compound & system & method & remark & segregation energy from a substitutional site in bulk Ag (negative if bound) [eV] \\
\hline
Te at the Σ9 (221)[1-10] symmetric tilt grain boundary in fcc Ag & substituting for Ag 1.8 Å from the boundary plane, one solute atom per 0.76 nm² & r2SCAN & this method missed its lab check & -0.25 \\